Calculated properties

bare TiN(111), ending in Ti, surface Ti atom (bonded to 6 N; 2.3 Å below the surface's top heavy atom; one of 12 alike) by RPBE ΔSCF on r²SCAN+rVV10 geometries (remark: its lab check passed, but had no case like this) -> ΔBE(Ti 2p3/2) vs. the substrate peak -0.06 eV
clean (001) face of TiSi2 in the C54 structure, surface Ti atom (bonded to H and 8 Si, and to C and Al of the adsorbate; 0.1 Å above the adsorbate-free surface's top heavy atom) beside intact adsorbed AlMe3, surface concentration Γ = 0.64 nm⁻² by r²SCAN ΔSCF on r²SCAN+rVV10 geometries (remark: its lab check passed, but had no case like this; the thin slab distorts; the surface is metastable, as it has a lower form; a bond of the surface opens) -> ΔBE(Ti 2p3/2) vs. the substrate peak 0.70 eV, Ti 2p3/2 core-level shift excluding final-state screening, relative to the same line of the substrate 1.12 eV, final-state (screening) contribution to the Ti 2p3/2 binding energy shift from the substrate line -0.42 eV